With PET-OMat-S (machine-learned potential), we obtain for SiSn in R-3m a lowest optical phonon at the zone centre (negative if imaginary) of 51.24 cm⁻¹.
With DFT (LDA), we obtain for HgCdSb in F-43m a lowest optical phonon at the zone centre (negative if imaginary) of 80.67 cm⁻¹.
With SevenNet-l3i5 (machine-learned potential), we obtain for BAlN2 in Pmn21 a lowest optical phonon at the zone centre (negative if imaginary) of 254.5 cm⁻¹.
Calculations on ScAl3B2N6 in Cm with PET-MAD-S 1.6 (machine-learned potential) yield a lowest optical phonon at the zone centre (negative if imaginary) of -60.41 cm⁻¹.